Calculated properties

compound; case; method; remark; TS distance between the H and Ge atoms that become bonded [Å]; R(N-H) in the transition-state geometry, bond broken [Å]; lower bound on the imaginary vibrational wavenumber of the transition state [cm-1]
otherwise clean pseudomorphic Si₀.₅Ge₀.₅(001)-2×1 on Si (−2.0% in-plane strain); "reaction NH* → N* + H* (decomposition of an adsorbed fragment; the group's H moves to a surface Ge atom that is two bonds from its site) bridging the two atoms of one dimer (Si and Si), 2.36 nm² surface cell"; r²SCAN+rVV10; one random arrangement of the alloy; 1.77; 1.57; 1315